## HfO2 (Pca21), Sc on Hf's site next to interstitial H, charge -1, spin 1/2, about C1 symmetry, nucleus: Sc with 7 O at 2.11 to 2.31 Å and 1 H at 2.39 Å, part of the defect, 2.39 Å from the atom with the most spin
r²SCAN on HSE06 geometries results
remark: transition-metal guests' couplings missed their lab check; this charge is never the stable one; the electron may be partly the host's own
isotropic ⁴⁵Sc hyperfine coupling constant A_iso: -3.96 MHz
anisotropic hyperfine constant b of ⁴⁵Sc (A∥ = a + 2b): -0.51 MHz